Calculated properties

Calculations on a free pair of neutral aluminum and rubidium atoms (lowest potential curve found, separated-atom asymptote set to zero) with scalar-relativistic CCSD(T) (remark: not checked against measurements) yield a pair interaction energy at an interatomic distance of 1.2 Å of 52.04 eV, a pair interaction energy at an interatomic distance of 1.3 Å of 36.45 eV, a pair interaction energy at an interatomic distance of 1.4 Å of 25.57 eV, a pair interaction energy at an interatomic distance of 1.5 Å of 18.13 eV, a pair interaction energy at an interatomic distance of 1.6 Å of 13.01 eV and a pair interaction energy at an interatomic distance of 1.8 Å of 6.954 eV.

Calculations on the OsCl3 + O⁺ + 2e⁻ channel in the electron ionization of gas-phase OsOCl3 with B2GP-PLYP-D3(BJ)//ωB97X-D3(BJ) (remark: not checked against measurements) yield a reaction threshold energy from thermochemistry at 0 K of 19.07 eV.

With r2SCAN, we obtain for an O atom (bonded to 1 In and 2 Ga; to 1 In and 3 Ga without the defect; 3.58 Å from the defect) at interstitial H (charge +1; as a hydroxyl; nearest metals Ga at 2.5 Å, Ga at 2.6 Å, In at 2.7 Å, Ga at 2.7 Å and In at 2.9 Å) in amorphous In-Ga oxide (In:Ga = 1:2) (remark: such values missed their lab check; a learned potential made the glass; includes a lasting rearrangement of the glass) a ¹⁷O QCC (C_Q) of 3.52 MHz and an EFG asymmetry parameter η of 0.70.

With ωB97M-V/C-PCM//B3LYP-D4, we obtain for the aqueous reaction HF + Si(OH)3(OSi(OH)2(OSi(OH)3)) → Si(OH)4 + Si(OH)3(OSiF(OH)2) (1 mol dm⁻³ in pure water, undissociated forms, no explicit solvent) (remark: checked against only a few measurements) a ΔG at 25 °C of -24.8 kJ/mol.

Calculations on the reaction Ru(dmbd)* → Ru(CH3C(CH)C(CH2)CH3)* + H* on Ru(10-11) (dmbd: 2,3-dimethylbutadiene) with RPBE//rev-vdW-DF2 yield an intrinsic activation energy of the surface step, from the adsorbed reactant of 0.60 eV.

With CCSD(T)//ωB97X-D3(BJ), we obtain for the gas-phase dissociative electron attachment e⁻ + SiCl → Si⁻ + Cl (remark: not checked against measurements) a reaction threshold energy from thermochemistry at 0 K of 2.92 eV.

With r2SCAN, we obtain for an In atom (bonded to 5 O; 3.68 Å from the defect) at interstitial H (charge -1; as H on metal; nearest metals Ga at 1.6 Å, Zn at 2.0 Å, Zn at 2.4 Å, Ga at 3.1 Å and Zn at 3.1 Å) in non-crystalline InGaZnO4 formed by cooling at 3 kelvin per picosecond (remark: such values missed their lab check, which had only other elements; a learned potential made the glass; usually not the lowest form at this charge) a ¹¹⁵In nuclear quadrupole coupling constant (C_Q) of -275 MHz and an EFG asymmetry parameter η of 0.07.

With harmonic transition-state theory on r2SCAN+rVV10//rev-vdW-DF2, we obtain for SiHCl3(ads) → SiCl3(ads) + H(ads) on the Rh(111) surface (remark: the same calculation in rev-vdW-DF2 missed its lab check on barriers; it probably has a faster way to split; no saddle, as the path falls straight to the products; the slab's lower magnetic state isn't used) a log10 kf(200 °C) in s⁻¹ of 10.5, a log10 kf(300 °C) in s⁻¹ of 10.8, a log10 kf(400 °C) in s⁻¹ of 11.0, a log10(k_rev/s⁻¹) at 300 °C, per site at unit coverages of -6.1 and a log10 of the probability of reaction per surface impingement from the gas at 300 °C of 0.0.